In2GaSb3 in Cm, neutral Ga vacancy, 30-atom cell, from the pure elements by DFT (PBEsol) (remark: doubtful) => defect formation energy 1.9 eV
orthorhombic BaMg5Ga2 in Immm, No. 71, neutral magnesium vacancy defect (9-fold site), 32-site supercell, all Δμ = 0 relative to the elemental phases by DFT-LDA (remark: doubtful: it includes the strain energy of another functional's geometry) => defect formation energy 1.4 eV
tetragonal Y2Sc5InN8 in P4/mmm, No. 123, neutral indium antisite on the scandium site (site 2 of 2), 32-site supercell, all Δμ = 0 relative to the elemental phases by DFT-LDA (remark: doubtful: it includes the strain energy of another functional's geometry) => defect formation energy 4.6 eV
orthorhombic In3AlAs4 in Amm2, No. 38, neutral indium vacancy defect (site 2 of 2), 32-site supercell, all Δμ = 0 relative to the elemental phases by r2SCAN+D3(BJ) => defect formation energy 3.8 eV
CdZnO2 in P-4m2, neutral Cd-on-Zn antisite, 32-atom cell, from the pure elements by vdW-DF-C09 => defect formation energy 1.0 eV
tetragonal Sc2MnAgC in P4/mmm, No. 123, neutral silver vacancy defect, 30-site supercell, all Δμ = 0 relative to the elemental phases by r2SCAN meta-GGA (remark: not the ground state) => defect formation energy 1.9 eV
monoclinic Hf3BSe3 in P2_1/m, No. 11, neutral boron vacancy defect, 28-site supercell, all Δμ = 0 relative to the elemental phases by r2SCAN meta-GGA => defect formation energy 2.9 eV
monoclinic Ga4Al2PAs5 in Pm, No. 6, neutral arsenic vacancy defect (site 5 of 5), 24-site supercell, all Δμ = 0 relative to the elemental phases by SevenNet-l3i5 (machine-learned potential) => defect formation energy 3.4 eV
orthorhombic WIrRh2 in Amm2, No. 38, neutral rhodium vacancy defect (site 3 of 3), 32-site supercell, all Δμ = 0 relative to the elemental phases by HSE06 hybrid DFT (remark: doubtful: it includes the strain energy of another functional's geometry) => defect formation energy 2.5 eV
monoclinic Sc5ZrSb6 in C2/m, No. 12, neutral scandium vacancy defect (site 3 of 3), 48-site supercell, all Δμ = 0 relative to the elemental phases by rVV10 (remark: doubtful: it includes the strain energy of another functional's geometry) => defect formation energy 2.5 eV
rhombohedral Y6ScAlN8 in R-3m, No. 166, neutral yttrium vacancy defect (site 3 of 3), 48-site supercell, all Δμ = 0 relative to the elemental phases by r2SCAN meta-GGA => defect formation energy 8.7 eV
rhombohedral Na2CdSnCl6 in R3, No. 146, neutral copper interstitial defect, 30-site supercell, all Δμ = 0 relative to the elemental phases by DFT-LDA (remark: doubtful: it includes the strain energy of another functional's geometry) => defect formation energy 1.8 eV